Formula, Space group, Method, Remark, ΔH_mix relative to ScPtNiZn (I-4m2) and ScPtNiIn (I-4m2) [meV/atom]
Sc2Pt2Ni2ZnIn, No. 115, MACE-MPA-0 (machine-learned potential), doubtful: the cell and its end members may not have kept one structure, 11.96